compound; symmetry; theory; result
Rb3Ta2NCl10; I4/mmm; r²SCAN+rVV10; me* 1.90 mₑ
Li2 Na1 O4 Tc1; I-42m; DFT-r2SCAN; "occupation n_4d per Tc atom 4.7; occupied Tc 4d band centre relative to the VBM -5.03 eV; occupation n_2p per O atom 5.0; occupied O 2p band centre relative to the VBM -4.47 eV"